hafnium vanadium selenide (HfVSe4) in P4/mmm, no. 123 was studied in r2SCAN+rVV10, where its largest spin moment on one atom equals 2.059 μB.
Within r²SCAN, MnNi4Zn3O8 in C2/m is found to have a largest spin moment on one atom of 4.500 μB.
In the lab, unstrained MnFeAs (tetragonal, P4/nmm) shows an ordered moment of 3.6 μB (for Mn, 290 K). Within PBE, manganese iron arsenide (MnFeAs) in P-62m, no. 189 (-1.5% biaxial strain parallel to (10-10)) is found to have a largest spin moment on one atom of 2.984 μB, an energy relative to the unstrained cell of 4.831 meV/atom and a mean in-plane stress, positive in tension of -4.035 GPa.
lanthanum neodymium oxide (LaNdO3) in P3m1, no. 156 (under biaxial strain of +1% in the (0001) plane, other dimensions fixed) was studied in PBE, where its largest spin moment on one atom equals 2.802 μB, its energy relative to the unstrained cell equals 2.653 meV/atom and its mean in-plane stress, positive in tension equals 2.980 GPa.
Within PBE, Ca5Mn17Sn8 in Amm2 is found to have a largest spin moment on one atom of 2.990 μB.
Within PBEsol+U, ordered CoW0.5Mo0.5O4 in P2, no. 3 (-1.2% [100] uniaxial strain) is found to have a largest spin moment on one atom of 2.697 μB.
Within HSEsol, molybdenum vanadium sulfide (MoVS4) in P-6m2, no. 187 is found to have a largest spin moment on one atom of 1.115 μB.
Within PBEsol, Gd2SiWO8 in I-4 (at 8 GPa) is found to have a largest spin moment on one atom of 6.783 μB.